Simulation summary

* Cd2SSe2Zn (Imm2, #44): HSE06 formation energy per atom -0.8 eV per atom
* BCTa2 (R-3m, #166): r2SCAN formation energy per atom -0.7 eV per atom
* Co2Mg3Tb2 (Cmmm, #65): r2SCAN formation energy per atom -0.1 eV per atom
* RaAg2GeS4 (I222): r2SCAN+rVV10 formation energy per atom -0.9 eV per atom
* α-BeO4S: r2SCANh formation energy per atom -2.0 eV per atom [observed: formation enthalpy -1198 kJ/mol (298 K)]
* La6P5 (C2/m): r2SCAN formation energy per atom -1.7 eV per atom
* B4NiZr (Cmmm, #65): r2SCAN formation energy per atom -0.6 eV per atom
* SSb3Te2 (P-3m1, #164): vdW-DF-cx formation energy per atom -0.1 eV per atom